Calculated properties

21H-SiC, -1.5% biaxial strain in the (0001) plane
functional: DFT-PBEsol
low-frequency dielectric constant: 10.5
measured: unstrained SiC (α, wurtzite type, P63mc): static permittivity = 10.2

CaMg5As4 [P-3m1]
functional: DFT-PBEsol
remark: doubtful
low-frequency dielectric constant: 19.3

Sc$_{2}$GeO$_{5}$ [C2/c]
functional: DFT-r2SCAN
low-frequency dielectric constant: 11.3

Hf$_{2}$La$_{2}$O$_{7}$ [P2$_{1}$]
functional: DFT-r2SCAN
low-frequency dielectric constant: 30.0
measured: Hf2La2O7 (amorphous): static permittivity = 18 (approximate, MBD film on Si)

ordered Sn$_{0.5}$Si$_{2.5}$N$_{4}$ [I$\bar{4}$]
functional: DFT-PBEsol
low-frequency dielectric constant: 10.8

CsIF2 [P63/mmc]
functional: DFT-PBEsol
low-frequency dielectric constant: 5.6

BiBaK [F$\bar{4}$3m]
functional: DFT (LDA)
remark: doubtful
low-frequency dielectric constant: 10.0

ordered Zr$_{0.5}$Ti$_{0.5}$O$_{2}$ [I4$_{1}$md]
functional: DFT-PBEsol
remark: doubtful
low-frequency dielectric constant: 231.8
measured: Zr0.5Ti0.5O2 (alpha-PbO2 type, Pbcn): static permittivity = 42.4 (ceramic, at 8.3 GHz)

CdMg$_{3}$KP$_{3}$ [Pmm2]
functional: DFT-PBEsol
low-frequency dielectric constant: 19.4

TiLiRbF$_{6}$ [P312]
functional: DFT-PBEsol
low-frequency dielectric constant: 6.2

CdSbO$_{2}$Cl [C2/m]
functional: DFT-PBEsol
low-frequency dielectric constant: 36.9

ZnMg$_{2}$O$_{3}$ [I4/mmm], +0.5% biaxial strain in the (100) plane
functional: DFT-PBEsol
low-frequency dielectric constant: 14.1

KRbS$_{5}$ [Cm]
functional: DFT-r2SCAN
low-frequency dielectric constant: 5.7

HfBa$_{2}$O$_{4}$ [I4/mmm]
functional: DFT-PBEsol
low-frequency dielectric constant: 32.7

AlRb$_{3}$F$_{6}$ [I4/m]
functional: DFT-PBEsol
low-frequency dielectric constant: 7.7

SiO$_{2}$ [P6$_{2}$22]
functional: DFT-r2SCAN
low-frequency dielectric constant: 4.3
measured: SiO2 (amorphous, quartz glass): static permittivity = 3.8

TiZrHf$_{2}$O$_{8}$ [P$\bar{4}$2m], +0.5% biaxial strain in the (001) plane
functional: DFT-PBEsol
low-frequency dielectric constant: 31.2

RbLiSe [P4/nmm], -1.2% uniaxial strain along [100]
functional: DFT-PBEsol
low-frequency dielectric constant: 8.4

HgKS [C2/m]
functional: DFT-PBEsol
remark: doubtful
low-frequency dielectric constant: 15.9

Li$_{2}$SiO$_{3}$ [Cmc2$_{1}$]
functional: DFT-PBEsol
low-frequency dielectric constant: 6.3
measured: static permittivity = 6.7 (1 kHz to 10 MHz)

BaGe$_{4}$O$_{9}$ [P321], -0.8% biaxial strain in the (11-20) plane
functional: DFT-r2SCAN
low-frequency dielectric constant: 10.6

scheelite-type NaO$_{4}$I, +0.5% biaxial strain in the (001) plane
functional: DFT-PBEsol
low-frequency dielectric constant: 9.3
measured: unstrained NaO4I (scheelite structure, I41/a): static permittivity = 6.3 (polycrystal, 298 K)

M'-YTaO4 [P2/c]
functional: DFT-PBEsol
low-frequency dielectric constant: 16.3

Ga$_{2}$CaSe$_{2}$Te$_{2}$ [Cccm]
functional: DFT-PBEsol
remark: doubtful
low-frequency dielectric constant: 15.5

MgCaPH [R$\bar{3}$m]
functional: DFT-PBEsol
low-frequency dielectric constant: 14.4

Na3Cl2Br [P-3m1]
functional: DFT-PBEsol
low-frequency dielectric constant: 6.1

vacancy-ordered double perovskite SnCs$_{2}$Br$_{6}$ [Fm$\bar{3}$m]
functional: DFT-PBEsol
remark: doubtful
low-frequency dielectric constant: 6.8

InAg$_{2}$NaCl$_{6}$ [R3]
functional: DFT-PBEsol
low-frequency dielectric constant: 8.9

Ba2SrUO6 [R-3]
functional: PBEsol+U+D4
low-frequency dielectric constant: 22.9

MgZnW2O8 [P2]
functional: DFT-PBEsol
low-frequency dielectric constant: 16.0

UO3 [P212121], +3.6% shear strain between [100] and [010]
functional: DFT-PBEsol
low-frequency dielectric constant: 27.4

6H-Ta$_{2}$Ba$_{4}$O$_{9}$ [P6$_{3}$/m], +2.4% uniaxial strain along [1-100], other dimensions held
functional: DFT-r2SCAN
low-frequency dielectric constant: 18.4